DFT results

## CsRb4F5 [C2/m], (010) surface, 6.0 Å film
DFT-HSE06 results
ionization potential: 6.37 eV

## Al<sub>6</sub>Te<sub>5</sub>Se, atomically thin sheet
DFT-PBEsol results
remark: doubtful
ionization potential: 4.99 eV

## CoBr<sub>2</sub> (cobalt(II) bromide) [P-3m1], atomically thin sheet, 2-layer-thick film
HSE12 results
ionization potential: 7.74 eV

## SiC (silicon carbide), point defect P<sub>Si</sub> in a sheet, 6.25% P-doped
DFT-r2SCAN results
ionization potential: 3.21 eV

## Sb<sub>2</sub>STe<sub>2</sub> [P2/m], atomically thin sheet, 2-layer-thick film
r2SCAN+D3(BJ) results
ionization potential: 5.12 eV

## Ba<sub>2</sub>AuSb, (110)-cut slab, thickness t ≈ 12 Å (ordered-cell indices)
DFT-r2SCAN results
ionization potential: 3.07 eV

## ZnSbI [Cmcm], atomically thin sheet, 2-layer-thick film
rVV10 results
ionization potential: 4.96 eV

## SrAs2O6 [P63/mcm], (10-11) surface, 7.9 Å film
MS-PBEl results
ionization potential: 7.02 eV